Calculated properties

## clean W(110), reaction Si2Cl6 → Si2Cl5* + Cl* at a full inhibitor layer of butanethiol (bound by BuSH → C4H9S* + ½ H2; 6.1 per nm²), 1.48 nm² supercell, gas pressure 10 Pa
transition-state theory on optB88-vdW//r2SCAN+rVV10 results
remark: not checked against measurements; from a constrained structure, not a true saddle; the inhibitors move aside, over an unknown barrier; with estimated vibrations
log10(k/s⁻¹) from the adsorbed state at 400 °C: -41.7

## amorphous HfO2 with 6.7 OH per nm², reaction Si(nPr)Cl3 → Si(nPr)Cl2* + Cl* (Si(nPr)Cl3 = trichloro(propyl)silane), 1.19 nm² cell, gas at 10 Pa
transition-state theory on HSE06-D3(BJ)//r2SCAN+rVV10 results
remark: r2SCAN+rVV10 missed its lab check on sticking probabilities; a lower path may exist; includes a rearrangement of the surface; one patch of a glass that a learned potential made; other bonds change too; with estimated vibrations
log10(k/s⁻¹) from the adsorbed state at 250 °C: 8.0

## methylated amorphous SiO2 (a model of SiOCH), with 2.8 Si-CH3 and 1.4 OH per nm², reaction O-[C3H9Si]* + Co(iPr-amd)2 → O-Co(iPr-amd)* + [C3H9Si]iPr-amd (Co(iPr-amd)2 = bis(N,N'-diisopropylacetamidinato)cobalt) at a full inhibitor layer of (dimethylamino)trimethylsilane (bound by SiMe3(NMe2) + H* → SiC3H9* + C2H7N; 0.7 per nm²), 1.45 nm² cell, gas at 10 Pa
transition-state theory on optB88-vdW//r2SCAN+rVV10 results
remark: not checked against measurements; one patch of a glass that a learned potential made; the slab may have a lower form; with estimated vibrations
log10(k/s⁻¹) from the adsorbed state at 250 °C: -11.3

## clean Cu(111), reaction MoO2Cl2 → MoO2Cl* + Cl* at a full inhibitor layer of acetic acid (bound by AcOH → C2H3O2* + ½ H2; 6.7 per nm²), 1.48 nm² supercell, gas pressure 10 Pa
transition-state theory on optB88-vdW//r2SCAN+rVV10 results
remark: not checked against measurements; from a constrained structure, not a true saddle; the inhibitors move aside, over an unknown barrier; the top may be a constrained point on the way into the layer; with estimated vibrations
log10(k/s⁻¹) from the adsorbed state at 400 °C: 8.1
log10(k$_{rev}$/s⁻¹) at 400 °C: 6.5

## bare NiSi(010) surface, indexed in Pnma with b as the shortest axis, reaction Ru(EtCp)2 → Ru(EtCp)* + EtCp* (Ru(EtCp)2 = bis(ethylcyclopentadienyl)ruthenium) at a full inhibitor layer of butanethiol (bound by BuSH → C4H9S* + H*; 4.4 per nm²), less one molecule per cell,, 1.13 nm² supercell, gas pressure 10 Pa
transition-state theory on rev-vdW-DF2//r2SCAN+rVV10 results
remark: not checked against measurements; from a constrained structure, not a true saddle; the reference layer relaxed to a lower form; the slab has a lower form; with estimated vibrations
log10(k/s⁻¹) from the adsorbed state at 250 °C: -28.9

## amorphous MoO$_{3}$ slab with a surface OH density of 4.1 per nm², modeling the native oxide on molybdenum, reaction Ru(tmm)(CO)3 → Ru(tmm)(CO)2* + CO (Ru(tmm)(CO)3 = tricarbonyl(trimethylenemethane)ruthenium) at a full inhibitor layer of butylphosphonic acid (bound by BuPO3H2 + OH* → PC4H10O3* + H2O; 3.4 per nm²), 1.46 nm² supercell, gas pressure 10 Pa
transition-state theory on optB88-vdW//r2SCAN+rVV10 results
remark: not checked against measurements; from a constrained structure, not a true saddle; one patch of a glass that a learned potential made; with estimated vibrations
log10(k/s⁻¹) from the adsorbed state at 250 °C: -7.3

## clean Ru(0001), reaction Hf(NMe2)4 → Hf(NMe2)3* + NMe2* (Hf(NMe2)4 = tetrakis(dimethylamido)hafnium) at a full inhibitor layer of octylphosphonic acid (bound by OctPO3H2 → PC8H18O3* + ½ H2; 5.7 per nm²), less one molecule per cell,, 1.57 nm² supercell, gas pressure 10 Pa
transition-state theory on rev-vdW-DF2//r2SCAN+rVV10 results
remark: not checked against measurements; a surface atom is drawn up, over an unknown barrier; from a constrained structure, not a true saddle; the reference layer relaxed to a lower form; with estimated vibrations
log10(k/s⁻¹) from the adsorbed state at 250 °C: -76.2

## TiN(111), with a full layer of O in the places of the next N, and H on one O in three, reaction Ru(C6H6)(chd) → Ru(C6H6)* + chd (Ru(C6H6)(chd) = (benzene)(1,3-cyclohexadiene)ruthenium), 0.93 nm² cell, gas at 10 Pa
transition-state theory on rev-vdW-DF2//r2SCAN+rVV10 results
remark: this method missed its lab check on sticking probabilities; crowded by its periodic images; its electronic state is in doubt; with estimated vibrations
log10(k/s⁻¹) from the adsorbed state at 250 °C: -13.0

## Si$_{3}$N$_{4}$ (amorphous, 4.3 F and 4.3 NH per nm² of surface), reaction Ru(EtCp)2 → Ru(EtCp)* + EtCp* (opening one of the surface's Si-N bonds; Ru(EtCp)2 = bis(ethylcyclopentadienyl)ruthenium), 1.16 nm² supercell, gas pressure 10 Pa
transition-state theory on HSE06-D3(BJ)//r2SCAN+rVV10 results
remark: r2SCAN+rVV10 missed its lab check on sticking probabilities; crowded by its periodic images; its edge-sharing tetrahedra may be unusually reactive; one patch of a glass that a learned potential made; the slab has a lower form; with estimated vibrations
log10(k/s⁻¹) from the adsorbed state at 250 °C: -15.2

## amorphous Al$_{2}$O$_{3}$ surface with 7.2 F atoms per nm², reaction [C6H7N]* + MoCl5 → [C6H7N]·MoCl5 at a full inhibitor layer of aniline (bound by aniline → aniline*; 0.9 per nm²), 1.11 nm² supercell, gas pressure 10 Pa
transition-state theory on HSE06-D3(BJ)//r2SCAN+rVV10 results
remark: not checked against measurements; one patch of a glass that a learned potential made; the slab has a lower form; with estimated vibrations
log10(k/s⁻¹) from the adsorbed state at 400 °C: 3.4

## amorphous WO$_{3}$ with 4.1 OH/nm² (model of the native oxide on W), reaction C6H11* + H2 → C6H12 + H* at a full inhibitor layer of 3-hexyne (bound by hexyne + H* → C6H11*; 2.7 per nm²), 1.46 nm² supercell, gas pressure 10 Pa
transition-state theory on HSE06-D3(BJ)//r2SCAN+rVV10 results
remark: r2SCAN+rVV10 missed its lab check on layers' densities and losses; an approximate top, which may be no true saddle; one patch of a glass that a learned potential made; with estimated vibrations
log10(k/s⁻¹) from the adsorbed state at 250 °C: -13.9